DFT results

* Y₃AlN₄ [Pm, No. 6]: HSE03 calculated energy gap 2.62 eV